{"formula": "InGaZnO₄ (amorphous, quench rate = 3 K/ps)", "case": "In atom (neighbours O at 2.08, 2.08, 2.18, 2.18 and 2.25 Å; nearest metal Zn at 2.96 Å; 3.48 Å from the defect) at an O vacancy (charge +2; the missing O was bonded to 2 In and 1 Ga; nearest metals In at 2.5 Å, In at 2.6 Å, Ga at 2.6 Å, Ga at 3.2 Å and Zn at 3.2 Å)", "xc": "HSE06 on r2SCAN geometries", "remark": "such values missed their lab check, which had only other elements; a learned potential made the glass", "quadrupole coupling C_Q of ¹¹⁵In [MHz]": -324, "field-gradient asymmetry η": 0.85}